According to PBEsol ΔSCF on r2SCAN+rVV10 geometries, a surface Al atom (bonded to 3 F and 3 O; 0.8 Å below the surface's top heavy atom; one of 14 alike) of α-Al₂O₃(0001) after fluorination, with 15.3 F atoms/nm² in bridge sites (remark: its lab check passed, but had no case like this) has a XPS chemical shift of Al 2p3/2 from the substrate component of 0.39 eV.
According to r2SCAN ΔSCF on r2SCAN+rVV10 geometries, a surface Al atom (bonded to 6 Ni and 4 Al, and to O of the adsorbate; 0.1 Å above the adsorbate-free surface's top heavy atom; one of 2 alike) beside intact adsorbed SO2 on clean NiAl(110) surface (1.08 nm⁻² coverage) (remark: its lab check passed, but had no case like this) has a XPS chemical shift of Al 2p3/2 from the substrate component of 0.38 eV, an Al 2p3/2 initial-state shift vs. the substrate line of 0.36 eV and an Al 2p3/2 core-level shift from the substrate line (final-state part only) of 0.02 eV.
At the RPBE ΔSCF on r2SCAN+rVV10 geometries level, a surface Al atom (bonded to 6 Ru and 4 Al, and to Cl of the adsorbate; level with the adsorbate-free surface's top heavy atom) beside reacted SiH2Cl2 (split into ClSi (on Ru), 2 × H (on Ru) and Cl (on Al and Ru)) on bare RuAl(110) (coverage 1.00 per nm²) (remark: its lab check passed, but had no case like this; other products may be lower) shows a XPS chemical shift of Al 2p3/2 from the substrate component of 0.98 eV.
At the PBEsol ΔSCF on r2SCAN+rVV10 geometries level, a surface Al atom (bonded to 3 N, and to F of the adsorbate; 0.1 Å above the adsorbate-free surface's top heavy atom; Al-N 1.84 to 1.92 Å, Al-adsorbate F 1.68 Å) beside reacted SF6 (split into F3S (on N) and 3 × F (on Al)) on clean AlN(101̄0) surface (1.08 nm⁻² coverage) (remark: its lab check passed, but had no case like this; other products may be lower) shows a XPS chemical shift of Al 2p3/2 from the substrate component of -0.02 eV.
According to PBEsol ΔSCF on r2SCAN+rVV10 geometries, an Al atom (bonded to O and 2 C, and to N of the surface) of intact adsorbed AlMe2(OiPr) on β-Si₃N₄(0001) (6.0 NH₂/nm², 6.0 NH/nm²) (0.67 nm⁻² coverage) (remark: not checked against measurements) has a ΔEb(Al 2p3/2) relative to the Al site with bonds to O and 2 C in an isolated Me2Al(OiPr) molecule of -2.84 eV.
According to r2SCAN ΔSCF on r2SCAN+rVV10 geometries, an Al atom (bonded to 3 Cl, and to Si of the surface) of intact adsorbed AlCl3 on bare NiSi(010), in the setting Pnma, whose b is the shortest axis (coverage 0.89 per nm²) (remark: not checked against measurements; the thin slab distorts; the surface is metastable, as it has a lower form) has an Al 2p3/2 BE shift from Al with 3 bonded Cl neighbors in AlCl₃ vapor (WF of the adsorbate-free surface added) of -3.77 eV, an aluminum 2p3/2 chemical shift (initial-state part, relative to aluminum bonded to 3 Cl in AlCl₃ vapour, after adding the work function of the surface without adsorbates) of -0.99 eV and a screening contribution to the Al 2p3/2 binding energy shift with respect to Al bound to 3 Cl in gaseous AlCl₃, with the work function of the adsorbate-free surface added of -2.78 eV.
At the PBEsol ΔSCF on r2SCAN+rVV10 geometries level, an Al atom (bonded to 2 O and 2 C; one of 2 alike) of gaseous isopropoxodimethylaluminium dimer ([AlMe2(OiPr)]2) (isolated molecule) (remark: its lab check passed, but lacked some of these elements) shows an Al 2p3/2 chemical shift referenced to the aluminum atom bonded to 3 Cl in the free AlCl₃ molecule of -3.68 eV.
At the HSE06 ΔSCF on r2SCAN+rVV10 geometries level, an Al atom (in C4H10Al; bonded to 2 C, and to O of the surface) of reacted AlEt3 (split into C4H10Al (on O) and C2H5 (on Si)) on dehydrated amorphous SiO₂ with strained, exposed Si sites and 1.4 free OH/nm² (0.69 nm⁻² coverage) (remark: not checked against measurements; one small patch, and a learned potential made the glass; the surface is metastable, as it has a lower form; other products may be lower) shows an Al 2p3/2 binding energy shift with respect to Al bound to 3 C in gas-phase triethylaluminum of 0.50 eV.
At the PBEsol ΔSCF on r2SCAN+rVV10 geometries level, an Al atom (in C6H19AlN3; bonded to 3 N, and to Si of the surface) of reacted Al(NMe2)3 (turned into C6H19AlN3 (with H from the slab, on Si)) on H-covered Si(100)-p(2×1) with all dimers doubly occupied (one H per dimer Si) (0.85 nm⁻² coverage) (remark: not checked against measurements; other products may be lower) shows a core-level Al 2p3/2 binding-energy shift (relative to Al bonded to 3 N in gaseous Al(NMe2)3) of -1.15 eV.
At the RPBE ΔSCF on r2SCAN+rVV10 geometries level, an Al atom (bonded to 3 C, and to Si and Co of the surface) of intact adsorbed AlEt3 on clean Si-Co-Si trilayer-terminated CoSi₂(111) (0.91 nm⁻² coverage) (remark: not checked against measurements; at best metastable, as a reacted form is lower) shows a core-level Al 2p3/2 binding-energy shift (relative to Al bonded to 3 C in gaseous AlEt3, after adding the adsorbate-free surface's work function) of -1.24 eV.
At the r2SCAN ΔSCF on r2SCAN+rVV10 geometries level, an Al atom (in CH3Al; bonded to C, and to 3 Ru of the surface) of reacted AlMe3 (split into CH3Al (on Ru) and 2 × CH3 (on Ru)) on bare Ru(0001) (coverage 0.99 per nm²) (remark: not checked against measurements; other products may be lower) shows a core-level Al 2p3/2 binding-energy shift (relative to Al bonded to 3 C in gaseous AlMe3, after adding the adsorbate-free surface's work function) of -2.13 eV, an initial-state part of the Al 2p3/2 shift (relative to Al bonded to 3 C in gaseous AlMe3, after adding the adsorbate-free surface's work function) of 1.45 eV and a final-state (screening) part of the Al 2p3/2 shift (relative to Al bonded to 3 C in gaseous AlMe3, after adding the adsorbate-free surface's work function) of -3.58 eV.
According to RPBE ΔSCF on r2SCAN+rVV10 geometries, an Al atom (bonded to O and 2 C) of gaseous isopropoxodimethylaluminium (AlMe2(OiPr)) (isolated molecular species) (remark: its lab check passed, but lacked some of these elements) has an Al 2p3/2 chemical shift referenced to the aluminum atom bonded to 3 Cl in the free AlCl₃ molecule of -3.05 eV.